Simulation summary

Crystal & Space group & Case & Method & Remark & Result \\
\hline
ordered Co₄Zn₀.₅Cd₀.₅Si₃ & #146 & - & r²SCAN & - & average DOS within approximately ±0.4 eV of the Fermi level 0.410 states/eV per atom; spin polarization P close to the Fermi level -31.98 %; largest on-site spin moment 0.704 μ_B \\
MoMn₂Ga & #225 & (110) surface, 6.2 Å film & r²SCAN & doubtful & average DOS within approximately ±0.2 eV of the Fermi level 0.613 states/eV per atom; spin polarization P close to the Fermi level 16.21 %; largest on-site spin moment 3.898 μ_B \\
Ba₂CaMgPt₄Ga₄ & #12 & - & GAM & doubtful: it includes the strain energy of another functional's geometry & formation energy -0.54 eV per atom \\
L12 NbRu₃ & - & (311) surface, 3.5 Å film & HSE06 & - & WF 4.13 eV \\
CuMoO₄-III & #2 & - & LC-ωPBE & not the ground state & computed widest band gap in the vicinity of the Fermi level 7.523 eV; computed occupied-unoccupied gap 7.523 eV; largest on-site spin moment 0.754 μ_B \\
Ti₃Mo₂Ni & #123 & neutral nickel vacancy (VNi), 24-atom cell, from the pure elements & GGA-PBEsol & - & energy of formation 2.32 eV \\
BeCdGeO₄ & #82 & bismuth-on-germanium substitution (BiGe), 1 in 5 & optPBE-vdW & - & computed occupied-unoccupied gap 0.000 eV \\
PtCuPS₂ & #36 & neutral sulfur vacancy (VS) (next to 2 Cu and 2 Pt), 30-atom cell, from the pure elements & GGA-PBEsol & - & energy of formation 2.30 eV \\
Sc7WSi16 & C2 & middle pair & BEEF-vdW & - & average DOS within approximately ±0.4 eV of the Fermi level 0.330 states/eV per atom \\
FeZn₂ & #141 & - & BEEF-vdW & - & total magnetic moment per atom 0.71 μB per atom \\
AgAl₅ & #164 & (101̄0) surface, 5.0 Å film & LDA & doubtful: it includes the strain energy of another functional's geometry & E_surf 0.98 J m-2 \\
tetragonal LaVO₄ & #141 & strontium-on-vanadium substitution (Sr_V), 1 in 6 & PBEsol+U & - & total spin magnetic moment of the cell 3 μ_B; largest on-site spin moment 0.822 μ_B \\